DFT results

RPBE run on a single Cu adatom on Cu(100) with Mo in a quarter of its top layer (remark: not checked against measurements; the added element's arrangement is assumed) finished: hopping diffusion barrier in the easiest direction = 0.421 eV, barrier for exchange with a surface atom = 0.695 eV
RPBE run on single In adatom on the Mo(110) surface (remark: the same calculation in r2SCAN+rVV10 missed its lab check on barriers) finished: hopping diffusion barrier in the easiest direction = 0.200 eV
RPBE run on isolated W adatom on W(110) with 0.25 ML of Al substituted into the surface layer (remark: not checked against measurements; the added element's arrangement is assumed) finished: hopping diffusion barrier in the easiest direction = 1.751 eV
r2SCAN+rVV10 run on lone Au adatom on a single pseudomorphic Au layer supported on Ru(0001) (remark: not checked against measurements; the added element's arrangement is assumed) finished: hopping diffusion barrier in the easiest direction = 0.086 eV
RPBE run on Mo/Co(0001) (single Mo adatom, 0.25 ML S) (remark: not checked against measurements; the added element's arrangement is assumed) finished: hopping diffusion barrier in the easiest direction = 0.721 eV
RPBE run on lone W adatom on a single pseudomorphic W layer supported on Ta(110) (remark: not checked against measurements; the added element's arrangement is assumed) finished: hopping diffusion barrier in the easiest direction = 1.125 eV
PBEsol run on one Ir adatom on strained Rh(111) (εxx = εyy = +3%) (remark: not checked against measurements; functionals disagree on its spin) finished: hopping diffusion barrier in the easiest direction = 0.494 eV
RPBE run on single Mo adatom on the Ir(111) surface (remark: the same calculation in r2SCAN+rVV10 missed its lab check on barriers) finished: hopping diffusion barrier in the easiest direction = 0.558 eV